According to r²SCAN+rVV10, RbSmO2(10-14) [R-3m] deposited on Al2O3(11-23) [R-3c] has a work per unit area to separate the interface into two free surfaces of 1.90 J/m^2, a shortest distance across the interface of 1.74 Å and an interface dipole (ID) of -2.47 eV.

According to r²SCAN+rVV10, PtSe2(0001) [P-3m1] deposited on MnAl(001) [P4/mmm] has a work per unit area to separate the interface into two free surfaces of 1.52 J/m^2, a shortest distance across the interface of 2.36 Å and a ΔΦ (PtSe2 relative to MnAl) of 1.12 eV.

At the r²SCAN+rVV10 level, MgTe(11-20) [P63mc] deposited on Sb2S3(101) [Pnma] shows a work per unit area to separate the interface into two free surfaces of 0.267 J/m^2, a shortest distance across the interface of 2.53 Å and an interface dipole (ID) of 0.0599 eV.

According to r²SCAN+rVV10, Cd2GeAs4(100) [Pnma] deposited on MoTe2(0001) [P63/mmc] has a work per unit area to separate the interface into two free surfaces of 0.415 J/m^2, a shortest distance across the interface of 3.28 Å and an interface dipole (ID) of 0.319 eV.